Computed values

1. Cd2GeSe4 in I-4: HSEsol theoretical minimum vertical gap between the valence and conduction bands 1.87 eV, crystallographic density D$_{x}$ 5.58 g cm⁻³, decomposition energy (negative if stable) 3 meV atom⁻¹
2. rutile-type manganous fluoride: hybrid DFT (HSE06) theoretical minimum vertical gap between the valence and conduction bands 4.87 eV [lab value: band gap 9.0 eV (rutile)]
3. (NS$_{2}$F$_{2}$)(BF$_{4}$) in Imm2, orthorhombic: hybrid DFT (HSE06) theoretical minimum vertical gap between the valence and conduction bands 3.50 eV
4. HfSiTe$_{4}$ in Cmc2$_{1}$, orthorhombic: hybrid DFT (HSE06) theoretical minimum vertical gap between the valence and conduction bands 0.91 eV
5. ZnTaO$_{3}$F in Amm2, orthorhombic: hybrid DFT (HSE06) theoretical minimum vertical gap between the valence and conduction bands 4.66 eV
6. AsTeCl in P63mc: hybrid DFT (HSE06) theoretical minimum vertical gap between the valence and conduction bands 1.70 eV
7. Rb2TiMoN4 in I-4: DFT (PBE) theoretical minimum vertical gap between the valence and conduction bands 1.53 eV
8. NaGd$_{2}$F$_{7}$ in P$\bar{1}$, triclinic: DFT (PBE) theoretical minimum vertical gap between the valence and conduction bands 4.44 eV
9. LaLu$_{2}$AcTe$_{6}$ in Amm2, orthorhombic: DFT (r2SCAN) theoretical minimum vertical gap between the valence and conduction bands 0.93 eV
10. ordered BiTeBr$_{0.5}$Cl$_{0.5}$ in Pm, monoclinic: hybrid DFT (HSE06) theoretical minimum vertical gap between the valence and conduction bands 1.82 eV
11. LiLuO$_{2}$ in P2$_{1}$/m, monoclinic: hybrid DFT (HSE06) theoretical minimum vertical gap between the valence and conduction bands 6.10 eV, crystallographic density D$_{x}$ 8.45 g cm⁻³, decomposition energy (negative if stable) 100 meV atom⁻¹
12. NaBa$_{2}$IO$_{6}$ in Fm$\bar{3}$m, cubic: hybrid DFT (HSE06) theoretical minimum vertical gap between the valence and conduction bands 4.56 eV, crystallographic density D$_{x}$ 5.94 g cm⁻³
13. CsTlO$_{2}$ in P6$_{3}$/mmc, hexagonal: hybrid DFT (HSE06) theoretical minimum vertical gap between the valence and conduction bands 2.32 eV
14. Ho5O5Br3Cl2 in P4/n: DFT (r2SCAN) (remark: 4f levels left out) theoretical minimum vertical gap between the valence and conduction bands 5.23 eV
15. RbMgAs in P$\bar{6}$m2, hexagonal: hybrid DFT (HSE06) theoretical minimum vertical gap between the valence and conduction bands 1.26 eV
16. NiWN2 in P63/mmc: hybrid DFT (HSE06) theoretical minimum vertical gap between the valence and conduction bands 0.98 eV
17. Fe3Nb3SbTe3 in R3m: hybrid DFT (HSE06) theoretical minimum vertical gap between the valence and conduction bands 0.98 eV
18. K$_{2}$CoO$_{3}$ in C2/m, monoclinic: DFT (r2SCAN) theoretical minimum vertical gap between the valence and conduction bands 1.29 eV
19. CeTeCl in P4/nmm, tetragonal: r2SCAN+rVV10 theoretical minimum vertical gap between the valence and conduction bands 0.74 eV
20. ZnFeCl4 in R-3m: r2SCAN+U+rVV10 theoretical minimum vertical gap between the valence and conduction bands 2.60 eV
21. KAg$_{2}$TaS$_{4}$ in I$\bar{4}$2m, tetragonal: hybrid DFT (HSE06) theoretical minimum vertical gap between the valence and conduction bands 1.79 eV
22. AcAsSe in P21/m: hybrid DFT (HSE06) theoretical minimum vertical gap between the valence and conduction bands 0.91 eV, theoretical energy gap including spin-orbit interaction 0.88 eV
23. Cs$_{3}$Ag$_{3}$P$_{2}$ in P6$_{3}$/mmc, hexagonal: hybrid DFT (HSE06) theoretical minimum vertical gap between the valence and conduction bands 1.88 eV
24. ZrH$_{2}$B$_{2}$O$_{4}$ in P$\bar{4}$m2, tetragonal: hybrid DFT (HSE06) theoretical minimum vertical gap between the valence and conduction bands 5.63 eV